Computed values

Formula	Symmetry	System	Method	Result
MnGaSbO6	P42nm, tetragonal	-	r²SCAN+U	rigidity modulus 120 GPa; modulus of elasticity 305 GPa
TlSe2	I-42d, tetragonal	-	r²SCAN+rVV10	volume per atom 30.4 Å³ per atom
LaOI	R-3m	-	r2SCAN	magnetization M 0.00 μ_B/atom
CsRbSiTe3	P-1, triclinic	-	PBEsol	magnetization M 0.00 μ_B/atom
Ca3PbCdS5	Cm, monoclinic	-	HSE06	theoretical band-gap energy 2.37 eV
CaUZr22O24N16	Pm, monoclinic	-	r²SCANh	theoretical SOC-corrected band gap 2.52 eV; signed distance to the hull of all other phases (positive above) 30 meV per atom
Tm2Be2O5	P-1, triclinic	-	derived from the study of a defect (r²SCAN, against HSE06's band edges), and from the study of self-trapping (r²SCAN, with the carrier's self-interaction removed)	energy change on substituting a proton for a hole -1.33 eV
Sc3Hf2Ge3	P63/mcm, hexagonal	-	r2SCAN	bulk modulus B 110 GPa
palladseite (Pd17Se15)	-	(100)-oriented surface	r2SCAN	r2SCAN energy change on adsorption of CH4 without dissociation -0.24 eV
LaTi7N8	Fm-3m, cubic	-	r2SCAN	ΔE_f -1.66 eV/atom
(001) LuCu3O6 surface	C2/m, monoclinic	slab: large	the study of adsorption in HSE06 (starting from r²SCAN's structures)	OH adsorption energy (HSE06) 1.54 eV
Lu2C	P-3m1, trigonal	-	r2SCAN	volume per atom 20.8 Å³ per atom
(01-11) TaZnCN surface	P3m1, trigonal	-	r2SCAN	E_surf 1.17 J/m2
Li2ZnSi2Te2Se4	P1, triclinic	-	the study of doping limits (r²SCAN, against HSE06's band edges)	Fermi-level limit for hole doping, measured upward from the top of the valence band 1.10 eV; n-type pinning energy below the CBM 1.13 eV; min(n-type doping limit below CBM, p-type doping limit above VBM) 1.10 eV
Ba20O19(O2)	I4/m, tetragonal	-	r2SCAN	rigidity modulus 37 GPa; modulus of elasticity 94 GPa
La2Ta2O7Cl2	C2/m	-	r2SCAN	rigidity modulus 44 GPa; modulus of elasticity 113 GPa